Simulation summary

BiMg₂O₂(PO₄) (Pnma, No. 62) by r2SCAN -> electron effective mass for density of states calculations 2.5 mₑ, effective density of states for electrons at room temperature 1e+20 cm^-3, energy distance from the lowest conduction band to the next 0.00 eV, hole effective mass 2.7 mₑ, valence band DOS mass 13 mₑ, effective density of states in the valence band at room temperature 1.1e+21 cm^-3
Fr3Rb5H8 (R-3m) by r²SCAN+rVV10 -> electron effective mass for density of states calculations 0.50 mₑ, effective density of states for electrons at room temperature 8.7e+18 cm^-3, energy distance from the lowest conduction band to the next 0.23 eV, hole effective mass 0.82 mₑ, valence band DOS mass 0.77 mₑ, effective density of states in the valence band at room temperature 1.7e+19 cm^-3
GdCuOTe (P4/nmm, No. 129) by r2SCAN -> electron effective mass for density of states calculations 4.4 mₑ, effective density of states for electrons at room temperature 2.3e+20 cm^-3, separation between the lowest conduction band and the next one of the same spin 0.08 eV, hole effective mass 0.54 mₑ, valence band DOS mass 2.4 mₑ, effective density of states in the valence band at room temperature 9.5e+19 cm^-3
Tl₂SrMgF₆ (C2/m, No. 12) by r2SCAN -> electron effective mass for density of states calculations 0.53 mₑ, effective density of states for electrons at room temperature 9.8e+18 cm^-3, energy distance from the lowest conduction band to the next 1.14 eV, hole effective mass 1.9 mₑ, valence band DOS mass 6.0 mₑ, effective density of states in the valence band at room temperature 3.7e+20 cm^-3
HgPtTeO₆ (P3̄1c, No. 163) by r2SCAN -> electron effective mass for density of states calculations 0.31 mₑ, effective density of states for electrons at room temperature 4.3e+18 cm^-3, energy distance from the lowest conduction band to the next 1.94 eV, hole effective mass 3.4 mₑ, valence band DOS mass 9.9 mₑ, effective density of states in the valence band at room temperature 7.8e+20 cm^-3
La₂CdB₁₀O₁₉ (C2, No. 5) by r2SCAN -> electron effective mass for density of states calculations 10 mₑ, effective density of states for electrons at room temperature 8.1e+20 cm^-3, energy distance from the lowest conduction band to the next 0.01 eV, hole effective mass 18 mₑ, valence band DOS mass 14 mₑ, effective density of states in the valence band at room temperature 1.3e+21 cm^-3
RbNiPdF₆ (C2, No. 5) by r²SCAN+U -> electron effective mass for density of states calculations 10 mₑ, effective density of states for electrons at room temperature 8.5e+20 cm^-3, separation between the lowest conduction band and the next one of the same spin 3.87 eV, energy distance to the bottom of the conduction band of opposite spin 0.52 eV, hole effective mass 19 mₑ, valence band DOS mass 12 mₑ
AcAgSeS (R3̄m, No. 166) by r²SCAN+rVV10 -> electron effective mass for density of states calculations 0.34 mₑ, effective density of states for electrons at room temperature 5e+18 cm^-3, energy distance from the lowest conduction band to the next 0.53 eV, hole effective mass 1.6 mₑ, valence band DOS mass 4.3 mₑ, effective density of states in the valence band at room temperature 2.3e+20 cm^-3
RaTcH₉ (P6₃/mmc, No. 194) by r2SCAN -> electron effective mass for density of states calculations 1.4 mₑ, effective density of states for electrons at room temperature 4.2e+19 cm^-3, energy distance from the lowest conduction band to the next 1.01 eV, hole effective mass 1.4 mₑ, valence band DOS mass 2.1 mₑ, effective density of states in the valence band at room temperature 7.5e+19 cm^-3
RbCuFe₂Cl₈ (C2/m, No. 12) by r²SCAN+U+rVV10 -> electron effective mass for density of states calculations 8.0 mₑ, effective density of states for electrons at room temperature 5.6e+20 cm^-3, separation between the lowest conduction band and the next one of the same spin 0.00 eV, hole effective mass 25 mₑ, valence band DOS mass 10 mₑ, effective density of states in the valence band at room temperature 8.1e+20 cm^-3
Rb2Li2CoO4 (P-1) by r²SCAN+U -> electron effective mass for density of states calculations 26 mₑ, effective density of states for electrons at room temperature 3.2e+21 cm^-3, separation between the lowest conduction band and the next one of the same spin 0.06 eV, hole effective mass 10 mₑ, valence band DOS mass 12 mₑ, effective density of states in the valence band at room temperature 1.1e+21 cm^-3
BaLaAlO₄ (P2₁2₁2₁, No. 19) by r2SCAN -> electron effective mass for density of states calculations 3.4 mₑ, effective density of states for electrons at room temperature 1.5e+20 cm^-3, energy distance from the lowest conduction band to the next 0.05 eV, hole effective mass 4.2 mₑ, valence band DOS mass 11 mₑ, effective density of states in the valence band at room temperature 8.9e+20 cm^-3
AgCuF₃ (P1̄, No. 2) by r2SCAN -> electron effective mass for density of states calculations 13 mₑ, effective density of states for electrons at room temperature 1.2e+21 cm^-3, separation between the lowest conduction band and the next one of the same spin 0.00 eV, hole effective mass 5.7 mₑ, valence band DOS mass 11 mₑ, effective density of states in the valence band at room temperature 9.4e+20 cm^-3
AlTaO4 (Pnc2) by r2SCAN -> electron effective mass for density of states calculations 10 mₑ, effective density of states for electrons at room temperature 8e+20 cm^-3, energy distance from the lowest conduction band to the next 0.00 eV, hole effective mass 2.1 mₑ, valence band DOS mass 2.9 mₑ, effective density of states in the valence band at room temperature 1.2e+20 cm^-3
PbS (P6₃/m, No. 176) by r²SCAN+rVV10 -> electron effective mass for density of states calculations 3.0 mₑ, effective density of states for electrons at room temperature 1.3e+20 cm^-3, energy distance from the lowest conduction band to the next 0.37 eV, hole effective mass 0.74 mₑ, valence band DOS mass 2.2 mₑ, effective density of states in the valence band at room temperature 8.1e+19 cm^-3 [measured: PbS (Fm-3m): hole mass = 0.1 m_e (approximate)]
V3MoO6 (R3) by r²SCAN+U -> electron effective mass for density of states calculations 3.8 mₑ, effective density of states for electrons at room temperature 1.8e+20 cm^-3, separation between the lowest conduction band and the next one of the same spin 0.53 eV, hole effective mass 3.3 mₑ, valence band DOS mass 4.4 mₑ, effective density of states in the valence band at room temperature 2.3e+20 cm^-3
Pb₃GeSe₄ (R3m, No. 160) by r²SCAN+rVV10 -> electron effective mass for density of states calculations 0.16 mₑ, effective density of states for electrons at room temperature 1.6e+18 cm^-3, energy distance from the lowest conduction band to the next 0.26 eV, hole effective mass 0.33 mₑ, valence band DOS mass 0.32 mₑ, effective density of states in the valence band at room temperature 4.5e+18 cm^-3
C₂₂H₄₆N₆S₂ (P1̄, No. 2) by r²SCAN+rVV10 -> electron effective mass for density of states calculations 7.7 mₑ, effective density of states for electrons at room temperature 5.3e+20 cm^-3, energy distance from the lowest conduction band to the next 0.02 eV, valence band DOS mass 14 mₑ, effective density of states in the valence band at room temperature 1.3e+21 cm^-3, splitting of the top two valence bands 0.17 eV
RbAs₄O₆F (P6/mmm, No. 191) by r²SCAN+rVV10 -> electron effective mass for density of states calculations 2.5 mₑ, effective density of states for electrons at room temperature 1e+20 cm^-3, energy distance from the lowest conduction band to the next 0.90 eV, hole effective mass 3.6 mₑ, valence band DOS mass 10 mₑ, effective density of states in the valence band at room temperature 8.3e+20 cm^-3
Mg₂Mn₃O₈ (P6₃mc, No. 186) by r²SCAN+U -> electron effective mass for density of states calculations 1.9 mₑ, effective density of states for electrons at room temperature 6.4e+19 cm^-3, separation between the lowest conduction band and the next one of the same spin 0.06 eV, energy distance to the bottom of the conduction band of opposite spin 0.63 eV, hole effective mass 5.1 mₑ, valence band DOS mass 4.4 mₑ
La₂NiOsO₆ (R3̄, No. 148) by r²SCAN+U -> electron effective mass for density of states calculations 2.7 mₑ, effective density of states for electrons at room temperature 1.1e+20 cm^-3, separation between the lowest conduction band and the next one of the same spin 0.23 eV, energy distance to the bottom of the conduction band of opposite spin 1.15 eV, hole effective mass 5.4 mₑ, valence band DOS mass 7.9 mₑ
C11H12N4S2 (P-1) by r²SCAN+rVV10 -> electron effective mass for density of states calculations 4.2 mₑ, effective density of states for electrons at room temperature 2.2e+20 cm^-3, energy distance from the lowest conduction band to the next 0.36 eV, hole effective mass 3.0 mₑ, valence band DOS mass 5.1 mₑ, effective density of states in the valence band at room temperature 2.9e+20 cm^-3
TlCdHfF₇ (Cmcm, No. 63) by r2SCAN -> electron effective mass for density of states calculations 1.6 mₑ, effective density of states for electrons at room temperature 4.9e+19 cm^-3, energy distance from the lowest conduction band to the next 0.63 eV, hole effective mass 5.4 mₑ, valence band DOS mass 11 mₑ, effective density of states in the valence band at room temperature 9.3e+20 cm^-3
LaIrSi (P4/nmm, No. 129) by r2SCAN -> electron effective mass for density of states calculations 2.6 mₑ, effective density of states for electrons at room temperature 1.1e+20 cm^-3, energy distance from the lowest conduction band to the next 0.00 eV, hole effective mass 0.90 mₑ, valence band DOS mass 3.1 mₑ, effective density of states in the valence band at room temperature 1.4e+20 cm^-3
C9H13F6N2O2PRu (P1) by r²SCAN+rVV10 -> electron effective mass for density of states calculations 14 mₑ, effective density of states for electrons at room temperature 1.4e+21 cm^-3, energy distance from the lowest conduction band to the next 0.17 eV, hole effective mass 32 mₑ, valence band DOS mass 15 mₑ, effective density of states in the valence band at room temperature 1.5e+21 cm^-3
Cs₂BaUSe₄ (P2/m, No. 10) by r²SCAN+rVV10 -> electron effective mass for density of states calculations 2.2 mₑ, effective density of states for electrons at room temperature 8.2e+19 cm^-3, separation between the lowest conduction band and the next one of the same spin 0.22 eV, energy distance to the bottom of the conduction band of opposite spin 0.99 eV, hole effective mass 2.3 mₑ, valence band DOS mass 2.5 mₑ
C₂₈H₂₈Cl₂Sn₂ (P1̄, No. 2) by r²SCAN+rVV10 -> electron effective mass for density of states calculations 2.4 mₑ, effective density of states for electrons at room temperature 9.4e+19 cm^-3, energy distance from the lowest conduction band to the next 0.02 eV, hole effective mass 3.9 mₑ, valence band DOS mass 5.0 mₑ, effective density of states in the valence band at room temperature 2.8e+20 cm^-3
K₂SrNpSe₄ (P2/m, No. 10) by r²SCAN+rVV10 -> electron effective mass for density of states calculations 11 mₑ, effective density of states for electrons at room temperature 9.3e+20 cm^-3, separation between the lowest conduction band and the next one of the same spin 0.00 eV, hole effective mass 2.3 mₑ, valence band DOS mass 2.8 mₑ, effective density of states in the valence band at room temperature 1.2e+20 cm^-3
C₉H₁₃NO₆ (P2₁, No. 4) by r²SCAN+rVV10 -> electron effective mass for density of states calculations 27 mₑ, effective density of states for electrons at room temperature 3.5e+21 cm^-3, energy distance from the lowest conduction band to the next 0.00 eV, hole effective mass 7.7 mₑ, valence band DOS mass 12 mₑ, effective density of states in the valence band at room temperature 1e+21 cm^-3
Fr₃Ag₃As₂ (R3̄m, No. 166) by r²SCAN+rVV10 -> electron effective mass for density of states calculations 0.84 mₑ, effective density of states for electrons at room temperature 1.9e+19 cm^-3, energy distance from the lowest conduction band to the next 0.20 eV, hole effective mass 1.3 mₑ, valence band DOS mass 4.0 mₑ, effective density of states in the valence band at room temperature 2e+20 cm^-3
Na6CdSi2 (C2/m) by r2SCAN -> electron effective mass for density of states calculations 1.2 mₑ, effective density of states for electrons at room temperature 3.3e+19 cm^-3, energy distance from the lowest conduction band to the next 0.46 eV, hole effective mass 0.54 mₑ, valence band DOS mass 1.3 mₑ, effective density of states in the valence band at room temperature 3.8e+19 cm^-3
KBa4Sb3O (I4/mcm) by r²SCAN+rVV10 -> electron effective mass for density of states calculations 5.9 mₑ, effective density of states for electrons at room temperature 3.6e+20 cm^-3, energy distance from the lowest conduction band to the next 0.00 eV, hole effective mass 3.3 mₑ, valence band DOS mass 5.2 mₑ, effective density of states in the valence band at room temperature 3e+20 cm^-3